First-principles data

* GaAuPt$_{6}$ in P4/mmm: r2SCAN states at the Fermi level per eV per atom of its element (Pt 5d) 1.10, states at the Fermi level per eV per atom of its element (Au 5d) 0.34, states at the Fermi level per eV per atom of its element (Ga 4s) 0.23, states at the Fermi level per eV per atom of its element (Ga 4p) 0.12
* LaAu5 in F-43m: r2SCAN plasma frequency 3.52 eV, rms Fermi velocity 4.48 ×10⁵ m/s, resistivity times mean free path 19.8 ×10⁻¹⁶ Ω m²
* AgRh$_{2}$Mg$_{3}$Y$_{3}$ in P$\bar{6}$2m: r2SCAN unscreened plasma energy of free electrons 3.32 eV, least unscreened plasma energy over polarisations 2.82 eV, lowest plasmon 11.81 eV, plasmonic quality −ε1/ε2 at 633 nm 0.26, sunlight absorbed by an opaque piece 35 %, daylight through a 10 nm film 25 %
* Ti$_{6}$C$_{4}$Bi in Cmcm: r2SCAN mean interband ε2 from 800 to 2500 nm 30
* Al$_{3}$PdZr$_{2}$ in P6$_{3}$/mmc: r2SCAN reflectance (450 nm) 47 %, reflectance (550 nm) 53 %, reflectance (633 nm) 53 %, reflectance (650 nm) 53 %
* Ga$_{2}$Zn$_{6}$Y in P4/mmm: r2SCAN colour CIELAB (L*) 84, colour CIELAB (a*) 4, colour CIELAB (b*) 2, colour CIELAB (C*) 5
* Rh$_{3}$MnLi$_{2}$O$_{8}$ in R$\bar{3}$m: r2SCAN+U nearest neighbours (Mn–O) 1.93 Å, nearest neighbours (Li–O) 1.95 Å, nearest neighbours (Rh–O) 2.01 Å
* orthorhombic Fe4DySi2 in Pnnm, No. 58: r2SCAN mean Bader charge (Dy) 1.55 e, mean Bader charge (Fe) -0.05 e, mean Bader charge (Si) -0.67 e